Simulation summary

Sc3HfC2Sb2 in P3m1, (11-20) surface, 6.7 Å film; DFT-HSE06 (remark: doubtful: it includes the strain energy of another functional's geometry); surface formation energy: 1.44 J/m2
orthorhombic Mg2TaN3(100) surface in Cmc2_1, 15.2 Å film; DFT-PBEsol; surface formation energy: 1.27 J/m2